Calculated properties

hybrid DFT (HSE06) gives CrMo8 (space group I4/mmm) an electronic DOS in a window of about ±0.2 eV centered on the Fermi energy of 0.440 states/eV per atom.